{"compound": "fragmentation of an isolated TaO(NH2) molecule into TaO⁻ and NH2 upon electron attachment", "method": "ωB97M-V//ωB97X-D3(BJ)", "remark": "not checked against measurements; spin-contaminated", "thermodynamic energy threshold E_thr at 0 K [eV]": 3.25}
{"compound": "gas-phase dissociative ionization e⁻ + TiCl4(OMe2) → TiCl3(OMe2)⁺ + Cl + 2 e⁻", "method": "ωB97M-V//ωB97X-D3(BJ)", "remark": "not checked against measurements", "thermodynamic energy threshold E_thr at 0 K [eV]": 10.28}
{"compound": "gas-phase dissociative electron attachment e⁻ + HfCl2(OMe)2 → HfCl(OMe)2 + Cl⁻", "method": "ωB97M-V//ωB97X-D3(BJ)", "remark": "not checked against measurements", "thermodynamic energy threshold E_thr at 0 K [eV]": 1.77}
{"compound": "gas-phase dipolar dissociation e⁻ + InH2(OH2) → InH2⁻ + H2O⁺ + e⁻", "method": "B2GP-PLYP-D3(BJ)//ωB97X-D3(BJ)", "remark": "not checked against measurements", "thermodynamic energy threshold E_thr at 0 K [eV]": 11.49}